Computed values

Q: What does r2SCAN give for LaGdPdTe3 (Cmcm)?
A: The incompressibility is 57 GPa.